First-principles data

tetragonal NdIrGe3 (space group I4mm) | PBEsol | density: 9.622 g/cm³ | mean distance to the nearest neighbour: 2.561 Å | lattice constant a: 4.368 Å | lattice constant c: 10.03 Å | mean distance from the Nd site to its 17 nearest neighbours: 3.334 Å
monoclinic CoNiSb6 (space group C2/m), -2% (001) biaxial strain | PBE | volume: 23.6 Å³/atom
orthorhombic WMo (space group Cmmm), -1.2% (001) biaxial strain | PBE (remark: doubtful) | energy relative to the unstrained cell: 7.530 meV/atom
monoclinic PbWO5 (space group Pm) | MACE-MPA-0 (machine-learned potential) | lowest optical phonon at the zone centre (negative if imaginary): 36.62 cm⁻¹
tetragonal PdCo2GeSi2 (space group P4mm), at 4 GPa | r2SCAN | magnetic moment: 0.19 μB/atom
monoclinic MnCoNi6 (space group C2/m), +1% biaxial (001) strain at constant perpendicular cell length | PBE | mean distance to the nearest neighbour: 2.488 Å | shortest distance from Co to its first shell of neighbours: 2.487 Å | longest distance from Co to its first shell of neighbours: 2.528 Å
NbV2Si6 (space group C2/m) | PET-MAD-S 1.6 (machine-learned potential) (remark: without LO-TO splitting) | highest zone-center phonon: 414 cm-1
rhombohedral Si3Ge3N8 (space group R3), under uniaxial strain of +3% in the [0001] direction | PBE+D3(BJ) | energy relative to the unstrained cell: 11.38 meV/atom | uniaxial stress, positive in tension: 11.36 GPa